Computed values

[r2SCAN meta-GGA] Er3CSe2 in Immm: resistivity at 300 K = 75.5 μΩ cm
[r2SCAN meta-GGA] Hf5N4 in R-3m: resistivity at 300 K = 78.5 μΩ cm
[r2SCAN meta-GGA] Tb5Te6 in C2/m: resistivity at 300 K = 42.2 μΩ cm
[r2SCAN meta-GGA] La3PbC in Pm-3m: resistivity at 300 K = 98.2 μΩ cm